| compound | symmetry | theory | formation energy [eV per atom] |
|---|---|---|---|
| Na₃Ga₃(TeO₆)(AsO₄)₂ | P321 | DFT (PBEsol) | -1.65 |
| copper selenophosphate | I4̄2m | HSE06+D3 | -0.22 |
| magnesium bismuthate | P321 | r2SCAN meta-GGA | -1.35 |
| MnIn₁₅Te₇Se₁₆Cl | Cm | r2SCAN+rVV10 | -0.61 |
| NaCu₂Ta₄O₁₂ | Immm | HSE06 hybrid DFT | -2.42 |
| Ti₂CN | P4/nmm | r2SCAN meta-GGA | -1.49 |
| TaNb₂N₃ | P6̄2m | r2SCAN meta-GGA | -1.34 |
| Ca₃Ga₂V₃O₁₂ | Ia3̄d | r2SCAN meta-GGA | -2.76 |
| LiGaGe₂N₄ | I4̄ | HSE06 hybrid DFT | -0.41 |
| Rb₄Tl₂PbHg₈CdS₁₆ | F222 | r2SCAN meta-GGA | -0.54 |
| HgInGaSe2S2 | C2 | r2SCAN meta-GGA | -0.62 |
| CaY₂C₆ | I4/mmm | r2SCAN meta-GGA | -0.28 |
| Cu₃O | P3̄1m | SCAN | -0.27 |
| LiPa₃O₈ | Pm3̄m | HSEsol | -3.69 |
| NaSr₂Y₃Ag₃Te₉ | Pnma | r2SCAN meta-GGA | -1.28 |
| LaPd₃Si₂ | Imma | r2SCAN meta-GGA | -0.83 |